formula & system & theory & remark & ¹¹⁵In NQCC (C_Q) [MHz] \\
\hline
underdense amorphous InGaZnO₄ of density 5.24 g/cm³ & In atom (bonded to 5 O at 2.06 to 2.29 Å), defect-free, quenched sample 6 & HSE06 on r2SCAN geometries & such values missed their lab check, which had only other elements; a learned potential made the glass; the sign means little, as η is near 1 & -179 \\